First-principles data

ScGa2 (P6/mmm) by BEEF-vdW (remark: without LO-TO splitting) -> highest zone-center phonon 224 cm-1
TlScCdF6 (P312, #149) by DFT-PBEsol -> calculated smallest direct gap 4.298 eV
HgMg3Te2Se2 (Cmm2, #35) by MS0 -> formation energy -0.9 eV/atom
Co4Al3Si (Im-3m, #229) by PBEsol+SOC (remark: doubtful: it includes the strain energy of another functional's geometry) -> energy of mixing from CoSi and CoAl in the Pm-3m structure -32.11 meV/atom
FeRhCoSi (F-43m, #216), -2% uniaxial strain along [001] by DFT-r2SCAN (remark: without LO-TO splitting) -> highest zone-center phonon 300 cm-1
Ti4Zn3Hg (I4/mmm) by DFT-PBEsol -> magnetic moment 0.2 μB/atom
CGe3Si (Imm2, #44) by PET-OMAD-S (machine-learned potential) -> shear modulus (Hill average) 56.57 GPa, Young's modulus (Hill average) 142.6 GPa, Poisson's ratio (Hill average) 0.261, Vickers hardness (empirical estimate) 8.542 GPa, longitudinal speed of sound in a polycrystal 5.963 km/s, transverse speed of sound in a polycrystal 3.393 km/s
Li2CdI4 (I-42m, #121) by DFT-PBEsol -> lowest optical phonon at the zone centre (negative if imaginary) 36.51 cm⁻¹, mean electronic relative permittivity 3.838, long-wavelength refractive index (mean over directions) 1.959, birefringence (extraordinary less ordinary index) 0.006
h-TiAl2 by PET-MAD-S 1.6 (machine-learned potential) -> lowest optical phonon at the zone centre (negative if imaginary) 214.7 cm⁻¹
Rh5Ni (P4/mmm), +2% uniaxial strain along [001], other dimensions held by DFT-PBEsol -> density of states within about 0.2 eV of the Fermi level 1.522 states/eV per atom, energy relative to the unstrained cell 6.608 meV/atom, uniaxial stress, positive in tension 7.637 GPa
Ir5Al3 (Cmmm, #65) by DFT-r2SCAN -> formation energy -0.6 eV/atom
hexagonal diamond elemental silicon, +0.5% uniaxial strain along [0001] by DFT-PBEsol -> calculated smallest direct gap 1.011 eV [expt.: unstrained Si (Fd-3m): smallest direct gap 3.4 eV (298 K, at Γ)]
TiRhCuGa (F-43m, #216), on the lattice of TiRhCuSn by BEEF-vdW (remark: without LO-TO splitting) -> highest zone-center phonon 181 cm-1
Ti2InN (P63/mmc, #194) by DFT-r2SCAN -> density of states within about 0.2 eV of the Fermi level 0.535 states/eV per atom
Ba2BiNbO6 (C2/m, #12) by DFT-PBEsol -> volume 15 Å³/atom
NaLi2AlF6 (R-3, #148) by DFT-r2SCAN (remark: without LO-TO splitting) -> highest zone-center phonon 605 cm-1
AlScGe2O7 (C2) by DFT-r2SCAN -> static dielectric constant 15
Na3LuBr6 (R3, #146), on the lattice of Na3LuCl6 by DFT-HSE06 -> lowest optical phonon at the zone centre (negative if imaginary) 52.49 cm⁻¹
Hf2PtSe3STe2 (Cm, #8), +1% biaxial strain in the (001) plane by rVV10 (remark: without LO-TO splitting) -> highest zone-center phonon 336 cm-1
aluminium monoselenide (Fm-3m, #225) by rev-vdW-DF2 -> formation energy -0.5 eV/atom
B2NP (I-42d, #122) by DFT-r2SCAN -> hole mass (harmonic mean over directions) 0.824 m_e
TiReSSe3 (P3m1, #156) by rVV10 -> magnetic moment 0.1 μB/atom
Sc3Ga4Si2 (P-62m, #189) by DFT-HSE06 -> density of states within about 0.2 eV of the Fermi level 0.327 states/eV per atom
rubidium bisulfide (Cmcm, #63), -1% biaxial strain in the (001) plane by BEEF-vdW -> volume 28 Å³/atom